Formula, Symmetry, System, Method, Remark, Result
gas-phase reaction e + GeF(NH2)3 → NH2⁺ + GeF(NH2)2 + 2e, -, -, CCSD(T)//ωB97X-D3(BJ), not checked against measurements, thermochemical onset at 0 K 15.02 eV
Ta2N, P-31m, "interstitial F, most stable site, F next to 4 Ta and 3 N, F taken from HF with release of H2", PBEsol on rescaled r2SCAN geometries, not checked against measurements, solution energy E_sol excluding zero-point energy 2.73 eV; ΔE_sol (with r2SCAN ZPE correction) 2.71 eV
Dy-doped wurtzite GaN with Dy on 25% of cation sites, -, "fully relaxed, single Ga36Dy12N48 SQS", HSE06 on r2SCAN+rVV10 geometries, this method missed its lab check; 4f levels left out, computed energy gap (counting any defect levels) 3.04 eV
MoBr4(ads) → MoBr3(ads) + Br(ads) on Si-terminated tetragonal MoSi2(112), -, -, harmonic transition-state theory on RPBE//rev-vdW-DF2, it probably has a faster way to split, "log10 k_fwd (s⁻¹) at 200 °C 13.0; log10 k_fwd (s⁻¹) at 300 °C 12.9; log10 k_fwd (s⁻¹) at 400 °C 12.8; common logarithm of the rate constant of the back reaction in s⁻¹ per site, at 300 °C and unit coverages -6.4; log10 γ at 300 °C, γ = reaction probability per gas-surface collision 0.0"
atomic H coadsorbed with 6.2 preadsorbed Br atoms per nm² on Mo(110), -, cell cross-section 1.12 nm^2, rev-vdW-DF2, -, nearest surface Mo distance from adsorbate H 1.91 Å
aqueous cleavage of the Si-O bond of Si(CH3)2-O in the ring Si(CH3)2O(SiH2O)2 (a cluster model of a low-k organosilicate) by F⁻, -, "with 3 extra explicit water molecules and 1 M etchant, via an associative route", ωB97M-V/C-PCM//B3LYP-D4, this method missed its lab check, Gibbs free energy barrier at 25 °C (largest rise from the reactants or any preceding minimum) 62.4 kJ/mol; log10 of the Eyring rate constant per bond (s⁻¹) at 25 °C and 1 M etchant 1.9
CoSi, P213, "free-standing 0.43 nm diameter [100] nanowire, 6 atoms per repeat, as Co3Si3", r²SCAN, "this method missed its lab check on elements' work functions; partly reconstructed from the ideal cut; magnetic here, unlike the bulk, perhaps spuriously", work function 4.68 eV
gaseous PtCl(CO), -, name: carbonylchloroplatinum, ωB97M-V without VV10//ωB97X-D3(BJ), not checked against measurements, mean static electronic polarizability volume α′ 9.58 Å^3
gas-phase ion-pair formation e⁻ + hfac → CF3CCHC(O)CF3⁺ (rearranged) + O⁻ + e⁻, -, parent molecule: the neutral radical of the hexafluoroacetylacetonato ligand, PBE0-D3(BJ)//ωB97X-D3(BJ), not checked against measurements, thermochemical onset at 0 K 12.36 eV
an isolated pair of neutral Na and Pb atoms, -, "lowest electronic state found, spin-unrestricted", scalar-relativistic Hartree-Fock, unlike r2SCAN's, net number of unpaired electrons at 0.25 Å 3; net number of unpaired electrons at 1 Å 3
hydroxyl-covered monoclinic HfO2(-111) with OH densities of 2.3 nm⁻² (terminal) and 2.3 nm⁻² (bridging), -, "C atom (in C7H9Ru; bonded to 3 H and C) of the adsorbed product of the step O-H* + Ru(EtCp)2 → O-Ru(EtCp)* + EtCpH, adsorbate coverage of 0.76 per nm²", HSE06 ΔSCF on r2SCAN+rVV10 geometries, not checked against measurements; the product may have lower forms, core-level C 1s binding-energy shift (relative to C bonded to 3 H and C in gaseous Ru(EtCp)2) -0.45 eV
N impurity replacing O at the 180° DW on (010) in the polar o-phase (Pca2_1) of HfO2, -, "tetragonal order retained and polar layers in registry across the DW, defect charge -1, site (0.25, 0.75, 0.25) of the nonpolar reference cell, O site coordination 3, 1 defect/53 Å² of DW, DW propagation by intra-tetrahedral O displacement", r2SCAN on r2SCAN+rVV10 geometries, not checked against measurements, Eb of the pristine domain wall (same wall area) 0.282 eV